Computed values

r²SCAN predicts that tetragonal yttrium niobate (YNbO4) in No. 141 has a net magnetization of 0.00 μ_B/atom. rev-vdW-DF2 gives rhombohedral antimony arsenide (SbAs) in No. 166 a net magnetization of 0.00 μ_B/atom. r²SCAN gives hexagonal Ru5Co2 in No. 174 a net magnetization of 0.00 μ_B/atom. r²SCAN+rVV10 predicts that monoclinic TiCuTeO5 in No. 14 has a net magnetization of 0.00 μ_B/atom. r²SCAN predicts that orthorhombic CoReNb in No. 74 has a net magnetization of 0.00 μ_B/atom. r²SCAN+U predicts that NiBO2 in I-42d has a net magnetization of 0.25 μ_B/atom. r²SCAN gives orthorhombic MnY4N5 in No. 63 a net magnetization of 0.00 μ_B/atom. r²SCAN predicts that triclinic Sn4CrTi2 in No. 2 has a net magnetization of 0.01 μ_B/atom.